Computed values

Pt9Ti2Zr in P4/mmm, neutral Pt(Ti) defect, pure-element reservoirs, 24-atom supercell by hybrid DFT (HSE06) (remark: doubtful: it includes the strain energy of another functional's geometry) -> E_form 3.65 eV
In2Sc3Mg(10-10) surface in P-3m1, 12.9 Å thick layer by DFT-PBEsol -> work function Φ 3.61 eV
Al3PSb2 in Pm by TASK -> computed width of the largest electronic gap close to EF 1.548 eV, computed ε(lowest unoccupied) − ε(highest occupied) 1.548 eV
NiLaBN in P4/nmm by DFT-PBEsol -> DOS within ~0.2 eV of EF 0.418 states/eV per atom
H2MnOCl2 in Pnma, N(O) defect, 1 of 8 replaced by CAM-B3LYP -> computed width of the largest electronic gap close to EF 5.543 eV, computed ε(lowest unoccupied) − ε(highest occupied) 5.543 eV, net spin magnetisation per cell 39 Bohr magnetons, largest atomic spin magnetic moment 4.402 Bohr magnetons
CrV3Zr2 in R-3m, Na(Zr) defect, 1 of 8 replaced by vdW-DF2 -> DOS within ~0.4 eV of EF 1.433 states/eV per atom
ZnCoRuTa(110) surface in F-43m, 4.2 Å thick layer by hybrid DFT (HSE06) (remark: doubtful) -> DOS within ~0.2 eV of EF 0.531 states/eV per atom
GaScO3 in C2/c by DFT-PBEsol -> average volume per atom 11.7 A^3/atom
PdIn4 in P4/nbm, (001) surface, 5.8 Å film by EV93 -> DOS within ~0.2 eV of EF 0.513 states/eV per atom
Al3InP2As2(010) surface in Cm, 10.0 Å thick layer by DFT-PBEsol -> VBM depth below vacuum 5.43 eV
Fe5O8(110) surface in C2/m, 4.8 Å thick layer by HISS (remark: doubtful: this k-mesh is coarse for a metal) -> VBM depth below vacuum 6.84 eV
SrI2 in R-3m, two-dimensional crystal, 1L nanosheet by HSE06+D3 -> average nearest-neighbour interatomic distance 3.297 Å, out-of-plane distance between the outermost atoms 3.590 Å, unit-cell parameter a 4.789 Å
RhAuGeSeS3 in C2/m by GW (G₀W₀@r²SCAN) -> computed energy band gap 0.92 eV
RhMg2Sr in R3m, Ca(Mg) defect (site 1 of 2), 1 of 16 replaced by r²SCAN+SOC -> ΔE_sub 0.28 eV
Cu4AgPt2(11-20) surface in R3m, 4.0 Å thick layer by hybrid DFT (HSE06) -> computed energy band gap 0.00 eV
HfSnS2 in R-3m, neutral S vacancy, 36-atom cell, from the pure elements by DFT (r2SCAN) (remark: doubtful: it includes the strain energy of another functional's geometry) -> E_form 3.82 eV
orthorhombic SnSrO3 in Pnma, Y(Sr) defect, 1 of 8 replaced by hybrid DFT (HSE06) -> computed width of the largest electronic gap close to EF 3.304 eV, computed ε(lowest unoccupied) − ε(highest occupied) 0.000 eV [measured: undoped SnSrO3 (orthorhombic perovskite, Pnma): band gap = 4.27 eV (indirect)]
Si2Se, Bi(Se) defect in a sheet, 1 of 16 replaced by hybrid DFT (HSE06) -> computed width of the largest electronic gap close to EF 0.572 eV, computed ε(lowest unoccupied) − ε(highest occupied) 0.572 eV, net spin magnetisation per cell 1 Bohr magnetons, largest atomic spin magnetic moment 0.327 Bohr magnetons
GaSc4GeC2(11-20) surface in P-6m2, 6.5 Å thick layer by HISS -> work function Φ 2.61 eV
NbPdSi in Pnma, (010) surface, 3.7 Å film by rMS-RPBEl (remark: doubtful: it includes the strain energy of another functional's geometry) -> γ_surf 2.16 J m⁻²
Ir7CdV8 in Fmmm, closely spaced dopants by TM (remark: doubtful: it includes the strain energy of another functional's geometry) -> pair interaction energy (negative = attractive) -0.046 eV
AlGaHf(100) surface in P4/nmm, 9.6 Å thick layer by hybrid DFT (HSE06) (remark: doubtful: it includes the strain energy of another functional's geometry) -> γ_surf 1.75 J m⁻²
B6P3AsSb2 in Cm, neutral As(B) defect (next to 1 P), pure-element reservoirs, 36-atom supercell by PET-OMat-S (machine-learned potential) -> E_form 2.85 eV
GaIn2AgSc4 in R-3m by hybrid DFT (HSE06) -> DOS within ~0.2 eV of EF 0.571 states/eV per atom